Computed values

We ran r2SCAN on Cu1 Ta3 in Cmmm and found that its DOS(E$_{F}$) (with SOC) is 0.86 per eV per atom and its cohesive energy including spin-orbit coupling is 6.54 eV atom⁻¹.
When rubidium iodate in R3m is calculated with r2SCAN, the per-atom electron population of the occupied Rb(4p) states is 6.0, the normalized first moment of the occupied Rb 4p projected density of states about the VBM is -8.95 eV, the per-atom electron population of the occupied I(5p) states is 2.2, the normalized first moment of the occupied I 5p projected density of states about the VBM is -5.00 eV, the per-atom electron population of the occupied O(2p) states is 5.0 and the normalized first moment of the occupied O 2p projected density of states about the VBM is -2.20 eV.
We ran r2SCAN on Al3 Ca1 Ni1 in I4mm and found that its plasma frequency is 5.83 eV, its square root of the mean-square Fermi velocity is 7.20 ×10⁵ m/s, its ρλ is 10.7 ×10⁻¹⁶ Ω m², its minimum plasma energy ħω_p is 5.81 eV, its maximum Drude plasma frequency is 5.87 eV and its ρ × λ (best axis) is 10.4 ×10⁻¹⁶ Ω m².
We ran r2SCAN on Hf1 Pt1 Zr1 in P4/mmm and found that its incompressibility is 153 GPa.
We ran r2SCAN+rVV10 on Br10 Ni1 Y6 in P$\bar{1}$ and found that its second-order elastic constant C$_{24}$ is -0.2 GPa, its second-order elastic constant C$_{25}$ is -1.2 GPa, its second-order elastic constant C$_{26}$ is -9.1 GPa, its second-order elastic constant C$_{34}$ is -10.1 GPa, its second-order elastic constant C$_{35}$ is -5.7 GPa and its second-order elastic constant C$_{36}$ is 1.4 GPa.
When B2SO6 in Ibam is calculated with r2SCAN, the VB1–VB2 splitting is 0.26 eV.
We ran r2SCAN shifted to the HSE06 gap + SOC on At3 Br3 Zr2 in P$\bar{6}$2m and found that its refractive index at 589 nm (E ⊥ c) is 2.49 and its refractive index at 589 nm for light polarized along c is 1.65.
We ran r2SCAN+rVV10 shifted to the HSE06 gap on As1 In1 Se1 in Pnma and found that its long-wavelength refractive index is 3.12, its electronic contribution to the dielectric constant is 9.72, its real refractive index (589 nm) is 3.49, its long-wavelength refractive-index anisotropy is 0.090, its Δn(589 nm) is 0.654 and its direct absorption edge (α = 1 μm⁻¹) is 1.31 eV.
We ran r2SCAN on Zr4MnPd3 in P4/mmm and found that its Zr–Mn nearest-neighbor distance is 2.89 angstrom and its Zr–Pd nearest-neighbor distance is 2.89 angstrom.
When Ca2 Nb1 O6 Pd1 in P2$_{1}$/m is calculated with r2SCAN shifted to the HSE06 gap, the calculated offset of the absorption onset above the band gap is 0.28 eV, the direct absorption edge (α = 10 μm⁻¹) is 2.16 eV, the direct optical absorption coefficient α at λ = 589 nm is 5.1 per μm and the limiting efficiency of a 0.5-micrometre-thick solar cell based on the direct absorption spectrum is 21.6 %.
When Mn3 Na4 S8 Ti1 in R$\bar{3}$m is calculated with r2SCAN, the volume per atom is 18.6 Å3/atom.
We ran r2SCAN + SOC on As1 Cs2 Na1 O4 in P2$_{1}$/m and found that its spin splitting of the valence band is 0.00 meV, its linear spin-splitting coefficient for holes is 0.00 eV Å, its CB spin splitting is 0.00 meV and its spin-splitting coefficient α$_{CB}$ is 0.00 eV Å.
We ran r2SCAN on Ga3 Nb2 Rh1 in P6$_{3}$/mmc and found that its unscreened plasma energy of the conduction electrons is 3.12 eV, its smallest eigenvalue of the unscreened plasma frequency tensor is 2.91 eV, its lowest-energy plasmon is 18.82 eV, its solar-weighted absorptance of an optically thick sample is 43 %, its visible light transmittance of a 10 nm film is 22 % and its bandwidth of hyperbolic dispersion is 0.00 eV.
Experiment gives Hg (solid, R-3m) a band gap of 0 eV (a metal, no gap). We ran r2SCAN on mercury in Im$\bar{3}$m and found that its calculated E$_{gap}$ is 0.00 eV.
When Cl3 Cu1 I1 Rb2 in Aea2 is calculated with HSE06, the calculated smallest direct band-gap energy E$_{g}$,dir is 2.34 eV and the calculated band gap including spin-orbit coupling is 2.31 eV.
We ran r2SCAN on B2 Ca1 La1 Ni2 Pt6 in Cmmm and found that its Pt–B nearest-neighbor distance is 2.20 angstrom, its Ni–Pt nearest-neighbor distance is 2.57 angstrom, its Ca–Ni nearest-neighbor distance is 3.10 angstrom and its La–B nearest-neighbor distance is 3.12 angstrom.